We ran DFT-PBEsol on ordered Hg0.5Zn0.5S0.5Se0.5 (Cm) and found that its bulk modulus is 61 GPa.
We ran DFT-HSE06 on Al incorporated on the Ta sublattice (Al_Ta) in fergusonite lutetium orthotantalate (C2/c) (1 in 4) and found that its calculated largest E_g near the Fermi energy is 3.678 eV, its calculated ε(lowest unoccupied) − ε(highest occupied) is 1.808 eV, its total spin magnetic moment of the cell is 2 μB and its largest atomic spin magnetic moment is 0.673 μB.
When scheelite SrWO4 (I41/a) is calculated with WC, the calculated smallest direct gap is 4.595 eV.
We ran TM on a slab cut parallel to the (001) plane of Sc2ZrN3 (about 10 Å thick ({110} on the underlying cubic axes), with Al for the outermost Sc) and found that its density of states within about 0.2 eV of the Fermi energy is 0.337 states/eV per atom.
When Ti substituting for Mo (site 3 of 4) in W2Mo7Pt3 (Pm) (1 in 14) is calculated with DFT-HSE06, the energy of substitution is -0.7 eV.
When the (100) surface of YZnNiGe2 (I-4m2) (4.0 Å film) is calculated with HISS, the calculated energy gap is 0.0 eV.
We ran HISS on Sc2Se (P-3m1) and found that its density of states within about 0.4 eV of the Fermi energy is 0.820 states/eV per atom.
We ran DFT-PBEsol on BaAu2Sn (R-3m) and found that its density of states within about 0.4 eV of the Fermi energy is 0.468 states/eV per atom.
When YWB4 (Pbam) is calculated with MACE-MPA-0 (machine-learned potential), the formation enthalpy is -0.6 eV/atom.
When Pb incorporated on the Ag sublattice (Pb_Ag) in L12 Pt3Ag (Pm-3m) (25% Pb) is calculated with TASK, the density of states within about 0.4 eV of the Fermi energy is 0.804 states/eV per atom.
We ran DFT (LDA) on a neutral vacant Pt site (Va_Pt) (13-fold site) in Pt2PdGe (Fmmm) (32-atom cell) and found that its density of states within about 0.4 eV of the Fermi energy is 0.400 states/eV per atom.
When a neutral vacant C site (Va_C) (site 2 of 2) in germanium carbide (P2/m) (32-atom cell, Ge-rich) is calculated with PBEsol+D3(BJ) (remark: doubtful: it includes the strain energy of another functional's geometry), the defect formation enthalpy ΔH_f is 3.3 eV.
We ran EAM (force field) on TaPt (P4/mmm) (remark: doubtful: it relaxed to a cell whose proportions differ from the given one's by over 8%) and found that its atomic volume is 17 Å³/atom.
We ran DFT-HSE06 on ordered Ba0.5Sr1.5InGaO5 (P1) (remark: doubtful: it includes the strain energy of another functional's geometry) and found that its mixing energy relative to Ba2InGaO5 and Sr2InGaO5 in the Ima2 structure is 2.610 meV/atom.
When a two-dimensional structure of Ga3SeS2 (Cm) (1 layer) is calculated with HISS (remark: doubtful), the electron effective mass m* is 0.23 m_e.
We ran DFT-HSE06 on Eu2Ca4Sn5Pb3 (C2) and found that its calculated energy gap is 0.0 eV.